DFT results

Crystal; Symmetry; Case; Functional; Remark; Result
V8FeCu7O32; #12; -; HSE06+D3; the magnetic order is undecided; net magnetization 0.10 μB per atom
Co2FeO4; Imma; -; HSE06 (on a learned potential's structures, which DFT didn't relax again where its forces were small, with any size correction from that potential's own relaxations, and in HSE06's lattice); here with no correction for the supercell's size; E_m(V_O) along the lowest-barrier path (HSE06) 1.24 eV
TiMnIr2; Fm-3m; neutral Mn vacancy, Mn-rich; DFT (r2SCAN); -; E_f 2.07 eV
Sc3Se4; C2/m; -; r²SCAN+rVV10; -; formation energy from the elements -1.98 eV per atom